First-principles data

| Crystal | Space group | System | Functional | Remark | Isotropic ¹³C hyperfine coupling constant [MHz] | b(¹³C) (where A∥ = a + 2b) [MHz] | Voronoi spin population of the atom [electrons] |
|---|---|---|---|---|---|---|---|
| 4H-SiC | P63mc | S-O pair (S_{C}–O_{i}), 4H polytype, charge +1, spin 1/2, on the quasi-cubic site of C, about C1 symmetry, nucleus: C with 4 Si at 1.86 to 1.90 Å, 2.73 Å from the atom with the most spin | PBEsol on HSE06 geometries | this charge is never the stable one | 27.9 | 6.28 | 0.061 |